compound, space group, case, method, remark, surface energy [J/m2]
UAs2, Pnma, "(010) face, film thickness 3.8 Å", PBEsol, -, 1.0
Au4Pd2Ba, I4/mmm, "(101) face, film thickness 12.9 Å", BEEF-vdW, doubtful: it includes the strain energy of another functional's geometry, 0.9
In2IrBa, Cmcm, "(001) face, film thickness 16.1 Å", r²SCAN+SOC, doubtful: it includes the strain energy of another functional's geometry, 0.8
Co2HoSi2, I4/mmm, "(100) face, film thickness 3.8 Å", r²SCAN, doubtful, 2.2
TiNi, Pnma, "(010) face, film thickness 4.1 Å", r²SCAN, -, 2.2
K2Ni3S4, Fddd, "(010) surface, 9.9 Å film", CHGNet 0.3.0 (machine-learned potential), -, 0.4
MnMo2V6, C2/m, "(010) face, film thickness 6.4 Å", MACE-MPA-0 (machine-learned potential), -, 2.6
Nb2O3, R-3, "(10-11) face, film thickness 12.5 Å", HSE06, -, 0.8
ScYN2, I4_1/amd, "(001) face, film thickness 7.0 Å", r²SCAN, -, 1.2
SnBeSb2, I-42d, "(110) face, film thickness 19.2 Å", r²SCAN, -, 0.7
Au2Cu2Sn3Bi, P3m1, "(11-20) surface, 10.7 Å film", r²SCAN, -, 0.7
SnZnRhRu, F-43m, "(110) face, film thickness 8.7 Å", r²SCAN+rVV10, -, 2.0
NiPd2Te4, C2/m, "(001) face, film thickness 11.6 Å", PBEsol, -, 0.8
Ga3Rh4Sc, R-3m, "(10-10) face, film thickness 5.0 Å", HSEsol, doubtful: it includes the strain energy of another functional's geometry, 2.2
FeTa5, P4/mmm, "(101) face, film thickness 6.0 Å", PET-OMat-S (machine-learned potential), -, 2.6
Nb3WMo8, Immm, "(001) surface, 4.7 Å film", HSE06, doubtful: it includes the strain energy of another functional's geometry, 4.0
ilmenite-type MgGeO3, -, "(10-11) face, film thickness 16.4 Å", MACE-MPA-0 (machine-learned potential), -, 1.5
Nb2ZrHfSi2, I4mm, "(100) face, film thickness 5.7 Å", r²SCAN, -, 2.5
NbZrN, P4/nmm, "(100) face, film thickness 8.2 Å", r²SCAN, -, 2.4
Al2AgTi, P4mm, "(110) face, film thickness 8.4 Å", HSE06, doubtful: it includes the strain energy of another functional's geometry, 1.3
Cd2RaSb2, P-3m1, "(10-11) face, film thickness 11.1 Å", PET-MAD-S 1.6 (machine-learned potential), -, 0.4
CuMgP, F-43m, "(110) face, film thickness 10.2 Å", PBEsol, -, 0.8
beta-SrCN2, R-3m, "(10-10) surface, 4.6 Å film", r²SCAN, -, 1.0
CuY6Se3S2, C2/m, "(010) face, film thickness 11.9 Å", PBEsol, -, 1.1
AlNiSc2, P4/mmm, "(110) face, film thickness 6.8 Å", HSE06, doubtful: it includes the strain energy of another functional's geometry, 1.5
Fr2TeS2, Cmc21, "(110) surface, 19.2 Å film", PBEsol, -, 0.2
Nb3HfCN2, Imm2, "(010) face, film thickness 11.1 Å", HSE06, doubtful: it includes the strain energy of another functional's geometry, 1.8
Zr6ZnSb2, P-62m, "(10-10) surface, 6.6 Å film", HSE06, doubtful: it includes the strain energy of another functional's geometry, 1.8
InPdLa, P-62m, "(10-10) face, film thickness 6.6 Å", PBEsol, -, 1.2
Fe2Yb, P6_3/mmc, "(10-10) face, film thickness 8.6 Å", optPBE-vdW, doubtful: it includes the strain energy of another functional's geometry, 1.0
Co9WTa2, P-3m1, "(0001) face, film thickness 12.4 Å", r²SCAN, doubtful: it includes the strain energy of another functional's geometry, 3.0
KAuCdS2, P2/c, "(010) surface, 5.3 Å film", r²SCAN, -, 0.5